DFT results

rev-vdW-DF2 run on the reaction COH* → OH* + C* on Al-terminated Al3Ta(110) finished: transition-state C–O bond length for the bond being broken = 1.79 Å, magnitude of the imaginary frequency at the transition state in the rigid-slab approximation = 310 1/cm, Bader charge on the adsorbate in the transition state (net) = -2.46 e, ΔE_ZPE‡ for the forward reaction = -0.03 eV
LDA on r2SCAN+rVV10 geometries run on Hf dopant on the Al sublattice at the (10-10)-plane 180° domain wall in wurtzite AlN, zigzag IDB*, -2% biaxial strain perpendicular to c, q = +1, 92 Å² of wall per defect, moving wall constrained to stay flat (remark: not checked against measurements; uncorrected for its images' field, which can attract the wall) finished: easier-direction activation barrier for a domain-wall step across the defect = 3.376 eV, E_a for the wall step through the defect, harder direction = 3.498 eV, E_a for domain-wall motion past the defect (overall, easy direction) = 3.764 eV, E_a for domain-wall motion past the defect (overall, hard direction) = 3.773 eV
scalar-relativistic ωB97M-V run on single gas-phase pair of neutral Co and Ir atoms, lowest state found, referenced to the free atoms (remark: not checked against measurements; lacks spin-orbit coupling, which matters here) finished: interaction potential at an internuclear distance of 1 Å = 140.6 eV, interaction potential at an internuclear distance of 1.1 Å = 83.90 eV, interaction potential at an internuclear distance of 1.2 Å = 50.05 eV, interaction potential at an internuclear distance of 1.3 Å = 29.76 eV, interaction potential at an internuclear distance of 1.4 Å = 17.54 eV, interaction potential at an internuclear distance of 1.5 Å = 9.911 eV
transition-state theory on r2SCAN+rVV10 run on H12Si108 model of a-Si:H with 10% H, reaction Si-Si + HF → Si-F + H-Si of one molecule with one Si-Si bond, at one 2.49 Å bond selected for its low-energy transition state, attacked Si coordinated to 4 Si, leaving Si to 4 Si at 82°, 111° and 132° to that bond (remark: not checked against measurements; a learned potential made the glass; other bonds change too; the highest of 2 saddles; no tunnelling or back reaction) finished: log₁₀(k_0/s⁻¹) at 25 °C, with the zero-point term absorbed into the prefactor k_0 = 14.5, common logarithm of the rate constant in s⁻¹ at T = 400 °C, given a molecule neighboring the bond = 7.2, log₁₀(k_0/s⁻¹) at 400 °C, with the zero-point term absorbed into the prefactor k_0 = 13.2, common logarithm of the rate constant in s⁻¹ at T = 900 °C, given a molecule neighboring the bond = 9.4, log₁₀(k_0/s⁻¹) at 900 °C, with the zero-point term absorbed into the prefactor k_0 = 12.8
PBE0-D3(BJ) run on gaseous LaCp3(CO) finished: dipole moment μ = 0.77 D, HOMO level = -5.92 eV, calculated ε_LUMO − ε_HOMO = 4.21 eV, zero-point vibrational correction = 675.8 kJ mol⁻¹, S⦵(298 K) = 563 J/(mol K), wavenumber of the strongest IR-active mode in the harmonic approximation = 781 1/cm
PBEsol (partly with r2SCAN force constants) + T-matrix and Boltzmann transport run on 4H-SiC, Nb_Si center, 4H structure, k site of the Si sublattice, defect charge +1, 1e20 defects per cm³, phonon-carrier scattering excluded (remark: the same calculation in r2SCAN missed its lab check on dopants that give free carriers; from a small supercell, whose images affect the defect strongly) finished: mode-averaged phonon scattering rate at 2 THz due solely to defect-induced mass disorder = 0.54 ns⁻¹, mode-averaged phonon scattering rate at 3 THz due solely to defect-induced mass disorder = 3.8 ns⁻¹, mode-averaged phonon scattering rate at 4 THz due solely to defect-induced mass disorder = 21 ns⁻¹, mode-averaged phonon scattering rate at 6 THz due solely to defect-induced mass disorder = 290 ns⁻¹, mode-averaged phonon scattering rate at 8 THz due solely to defect-induced mass disorder = 77 ns⁻¹, mode-averaged phonon scattering rate at 12 THz due solely to defect-induced mass disorder = 58 ns⁻¹
ωB97M-V//ωB97X-D3(BJ) run on gaseous Ru(CO)(N2), name: carbonyl(dinitrogen)ruthenium finished: cation energy change on optimisation from the neutral molecule's geometry = -0.21 eV, ΔE for anion relaxation from the neutral equilibrium structure = -0.05 eV
CCSD(T)//ωB97X-D3(BJ) run on gas-phase electron-impact dissociative ionization Y(OH) + e⁻ → OH⁺ + Y + 2e⁻ (remark: not checked against measurements; an atom's spin-orbit lowering may be too small) finished: thermochemical reaction threshold ΔE(0 K) = 18.67 eV
r2SCAN+rVV10//rev-vdW-DF2 run on elementary step NH3* + Cl* ⟶ NH2* + HCl* on Al-terminated γ-phase TiAl(110) (remark: the same calculation in rev-vdW-DF2 missed its lab check; a lower minimum lies just before the saddle; the slab's lower magnetic state isn't used) finished: activation energy E_a (reference: reactants adsorbed separately) = 1.57 eV
LAK on r2SCAN geometries run on amorphous phase of In-Ga-Zn-O with 1:1:4 cation stoichiometry, H atom (neighbours Zn at 1.65 Å (which has 3 O), In at 2.04 Å (5 O); nearest O at 2.54 and 2.66 Å) at interstitial H (charge -1; as H on metal; nearest metals Zn at 1.7 Å, In at 2.0 Å, Zn at 2.4 Å, Zn at 3.1 Å and Ga at 3.3 Å) (remark: such values missed their lab check, which had only other elements; a learned potential made the glass; usually not the lowest form at this charge) finished: C_Q(²H) = 0.055 MHz, electric-field-gradient (EFG) asymmetry η = 0.40
r2SCAN ΔSCF on HSE06 geometries run on a-La2O3-coated a-HfO2, O atom (bonded to 4 La at 2.33 to 2.57 Å; 5.7 Å into the amorphous La2O3 from the interface) in a stack (remark: atoms' shifts narrowly missed their lab check; one small model of the interface) finished: O 1s core-electron binding energy shift (ΔCEBE), with the a-La2O3 interior average set to zero = -0.07 eV
harmonic transition-state theory on optB88-vdW//rev-vdW-DF2 run on SiFI3(ads) → SiFI2(ads) + I(ads) on Si-terminated TaSi2(10-12) (remark: the same calculation in rev-vdW-DF2 missed its lab check on barriers; the surface itself rearranges) finished: common logarithm of the rate constant of the back reaction in s⁻¹ per site, at 300 °C and unit coverages = -2.1
r2SCAN run on low-density amorphous InGaZnO4 (5.24 g/cm³), Zn atom (bonded to 3 O; to 4 O without the defect; 1.60 Å from the defect) at an O vacancy holding one H (charge -1; as H on metal; the missing O was bonded to 1 In, 2 Ga and 1 Zn; nearest metals Zn at 1.6 Å, In at 2.0 Å, Ga at 2.3 Å, In at 3.2 Å and Ga at 3.4 Å) (remark: such values missed their lab check; a learned potential made the glass; it may ionize in a larger cell; metals trap two of the electrons, and in HSE06 such forms are almost never as stable as charge +1) finished: nuclear quadrupole coupling constant C_Q of ⁶⁷Zn = 18.1 MHz, electric-field-gradient (EFG) asymmetry η = 0.23
LDA run on Zn-Zr co-doped wurtzite AlN with 16.7% Zn and 16.7% Zr on the cation sites, (0001) film, ε_xx = ε_yy = 0%, single SQS cell (Al32Zn8Zr8N48) (remark: not checked against measurements) finished: open-circuit LA velocity along c, v_L^D = 8.25 km/s
ωB97M-V/SMD//B3LYP-D4 run on the aqueous cleavage of the Ge-Ge bond of Ge(GeH3)(OH)2-GeH3 (a cluster model of germanium) by water (helped by ethylenediamine), 3 further explicit waters, etchant at 1 mol/L, associative path (remark: this method missed its lab check) finished: electronic energy ΔE of the prereaction complex referenced to the free reactants = -51.4 kJ mol⁻¹, E_el(TS1) − E_el(separated reactants) for Ge–O bond formation with H transfer = -12.7 kJ mol⁻¹, electronic energy of the first intermediate (adduct) relative to the separated reactants = -16.2 kJ mol⁻¹, TS2 electronic energy referenced to the free reactants (Ge-Ge bond-breaking step) = 18.2 kJ mol⁻¹, ΔE_elec of INT2 (bond broken, new group on the center) vs. separated reactants = 0.9 kJ mol⁻¹, E_elec(TS3, H transfer) − ΣE_elec(isolated reactants) = 36.1 kJ mol⁻¹
HSE06 on r2SCAN geometries run on amorphous ternary oxide containing indium and gallium in a mole ratio of 1 to 1, 36 In atoms, defect-free, melt-quenched sample 3 (remark: such values missed their lab check, which had only other elements; a learned potential made the glass) finished: avg. ¹¹⁵In QCC magnitude (C_Q, all sites) = 223 MHz, average magnitude of C_Q(¹¹⁵In) for the 15 In atoms bonded to 5 O = 273 MHz, average magnitude of C_Q(¹¹⁵In) for the 21 In atoms bonded to 6 O = 188 MHz
r2SCAN on HSE06 geometries run on beta-Si3N4 (P63/m), O_N center, charge -2, spin 1/2, on the N site with 3 Si at a mean 1.74 Å, about C1 symmetry, nucleus: Si with 4 N at 1.73 to 1.74 Å, 3.1 Å from the atom with the most spin (remark: this charge is never the stable one; the isotropic part lacks core polarization) finished: ²⁹Si isotropic hyperfine coupling constant = -63.0 MHz, axial component b of the ²⁹Si hyperfine tensor (A∥ = a + 2b) = -3.16 MHz
DD-r2SCAN run on Ge, Ir_Ge center, total spin moment of 0 μB in the +1 charge state and 1 μB in the 0 charge state finished: (+/0) CTL above the VBM = 0.28 eV, (+/0) CTL below the CBM = 0.42 eV
PBEsol on r2SCAN geometries run on TaC (Fm-3m), copper diffusion by exchange with a vacancy, substitutional on the Ta site, paired with V_Ta (remark: not checked against measurements) finished: E_b(solute–vacancy), with E_b > 0 for attraction = -0.12 eV
r2SCAN+rVV10 run on (2×1)-reconstructed Si(100) carrying one H on every dimer atom and 3.4 adsorbed HCl/nm², surface unit cell of 1.18 nm² (remark: a rebuilt layer, which a real surface needn't reach; from a provisional projection) finished: mean H-Si ICOHP for added H bonded to 1 Si = -6.05 eV, mean ICOBI per H–Si bond, added H with 1 Si neighbours = 0.92
r2SCAN ΔSCF run on AlN, N_i–B_Al complex, charge +3, atom: Al with 4 N at 1.83 to 2.31 Å, 3.1 Å from the defect (remark: such values missed their lab check, which had only other elements) finished: Al 2p binding energy shift with respect to the pristine bulk = 2.05 eV, Al 2p initial-state CLS vs. defect-free bulk = 2.10 eV, screening contribution to the Al 2p binding-energy shift with respect to the pristine crystal = -0.05 eV
r2SCAN run on amorphous phase of In-Ga-Zn-O with 1:3:2 cation stoichiometry, O atom (bonded to 2 In and 1 Ga; 2.75 Å from the defect) at an O vacancy holding one H (charge -1; as H on metal; the missing O was bonded to 2 In and 1 Ga; nearest metals In at 1.4 Å, In at 1.8 Å, Ga at 2.3 Å, Zn at 3.4 Å and Zn at 3.4 Å) (remark: not checked against measurements; a learned potential made the glass; metals trap two of the electrons, and in HSE06 such forms are almost never as stable as charge +1; without the cell's charged background, about 0.2 eV higher per unit of positive charge; with the core hole its sign may differ) finished: initial-state oxygen 1s core-electron binding energy minus its mean value in the film without defects = -0.38 eV, O 1s binding energy shift in the initial-state approximation, relative to the same atom without the defect = 0.20 eV
binary-encounter-Bethe (BEB) theory on Hartree-Fock orbitals with an ωB97M-V threshold run on gaseous InCl2(NH2), name: amidodichloroindium (remark: not checked against measurements) finished: electron-impact ionisation rate coefficient for Maxwellian electrons at kT = 2 eV = 2.2e-16 m³/s, electron-impact ionisation rate coefficient for Maxwellian electrons at kT = 3 eV = 2.1e-15 m³/s, electron-impact ionisation rate coefficient for Maxwellian electrons at kT = 5 eV = 1.5e-14 m³/s, electron-impact ionisation rate coefficient for Maxwellian electrons at kT = 10 eV = 8.2e-14 m³/s
PBEsol run on wurtzite AlN with O on 6.25% of the anion sites and compensating vacancies on 2.08% of the cation sites, (0001) film at -1% biaxial strain, Al47N45O3 cell (remark: the same calculation in r2SCAN+rVV10 missed its lab check) finished: kt² = 5.7 %